| compound | symmetry | system | method | electron work function [eV] |
|---|---|---|---|---|
| YAu$_{3}$Si$_{2}$ | C2/m, No. 12 | (010) surface plane, outermost layer YAu$_{3}$Si$_{2}$, subsurface YAu$_{3}$Si$_{2}$ | r2SCAN | 4.35 |